First-principles data

Compound; Space group; Case; Functional; Remark; Displacement d_max of the most displaced host atom [angstrom]
ordered KAgSe0.5Te0.5; P4mm; neutral Ag interstitial (Ag_i), 24-atom cell; DFT (PBEsol); -; 0.943
phenacite-type germanium nitride; -; neutral Cu interstitial defect (Cu_i), 28-atom cell; DFT (PBEsol); -; 0.416
AlB2-type MgB2; P6/mmm; neutral H interstitial, 24-atom cell; DFT-LDA; -; 0.118
ordered Ge0.75Si0.25; P63mc; neutral Ge interstitial (Ge_i), 32-atom cell; DFT (PBE); -; 0.175
nickel disilicide; I4/mcm; neutral C interstitial defect (C_i), under +0.8% of biaxial strain in the (001) plane, 24-atom cell; DFT (PBEsol); -; 0.358
magnesium metavanadate; C2/m; neutral H interstitial defect (H_i), 27-atom cell; DFT (PBEsol); -; 0.187
InBP2; R3m; neutral P interstitial (P_i), 28-atom cell; DFT-LDA; -; 1.768
delafossite PdCoO2; R-3m; neutral O interstitial (O_i), 28-atom cell; DFT (PBE); -; 0.267
cassiterite (tin dioxide); -; neutral F interstitial defect (F_i), 24-atom cell; DFT (PBEsol); -; 0.367
ordered Sn0.75Ge0.25SSe; P-3m1; neutral Kr interstitial defect (Kr_i), 36-atom cell; r2SCAN+D3(BJ); doubtful: a label or description may not fit the structure that was computed; 0.817
rutile-type ruthenium dioxide; -; neutral O interstitial (O_i), 24-atom cell; DFT (PBEsol); -; 0.683
ordered In0.5Al0.5N; P3m1; neutral Cu interstitial defect (Cu_i), 36-atom cell; DFT (PBEsol); -; 0.154